DFT results

r2SCAN run on Al2CrV2O11 (P1, triclinic) finished: density = 2.84 g/cm³, energy above competing phases = 53 meV/atom, cohesive energy = 5.71 eV/atom